With HSE06, we obtain for N7Na7Re2 (P1, triclinic) a calculated least direct gap of 2.96 eV.
With r2SCAN0, we obtain for Cs2SrCl4 (I4/mmm) a calculated least direct gap of 7.34 eV, a density of 2.99 g/cm³ and an energy above competing phases of 16 meV/atom.
Calculations on Bi2NiO6 (P42/mnm, tetragonal) with r2SCAN+U yield a calculated least direct gap of 0.15 eV.
Calculations on Ba3BrS4Sc (I4/mcm, tetragonal) with PBE yield a calculated least direct gap of 2.56 eV.
With HSE06, we obtain for P2Se6Sn2 (P21/c, monoclinic) a calculated least direct gap of 2.04 eV. In experiments on it, the band gap is 1.73 eV (single crystal).
With r2SCAN+rVV10, we obtain for GdBrF (R3m) a calculated least direct gap of 0.96 eV.
With HSE06, we obtain for F6PdRb2Zn (I4/m, tetragonal) a calculated least direct gap of 3.48 eV.
With PBE, we obtain for HOTb (F-43m, cubic) (remark: 4f levels left out) a calculated least direct gap of 4.01 eV.
Calculations on Ba2SiSe4 (Pnma) with HSEsol yield a calculated least direct gap of 3.04 eV, a density of 5.04 g/cm³ and an energy above competing phases of 27 meV/atom. In the lab, Ba2SiSe4 (monoclinic, P21/m) shows a density of 4.9 g/cm³ (calculated from X-ray cell).
With HSE06, we obtain for NbCoSn (F-43m) a calculated least direct gap of 1.68 eV.
Calculations on BiCsO2 (P21/c, monoclinic) with r2SCAN+rVV10 yield a calculated least direct gap of 2.92 eV.
With HSE06, we obtain for Br6NbRb (R-3, rhombohedral) a calculated least direct gap of 2.44 eV.
With HSE06, we obtain for Cl2HfN2Ti (P21/m, monoclinic) a calculated least direct gap of 2.07 eV.
Calculations on Sr2P2Se6 (P21/c) with HSE06 yield a calculated least direct gap of 3.18 eV.
Calculations on InKTe2 (I4/mcm, tetragonal) with HSEsol yield a calculated least direct gap of 2.02 eV, a calculated band gap with spin-orbit coupling of 1.58 eV, a density of 5.07 g/cm³ and an energy above competing phases of -82 meV/atom.
With HSE06, we obtain for SrAu2GeSe4 (I222) a calculated least direct gap of 1.14 eV.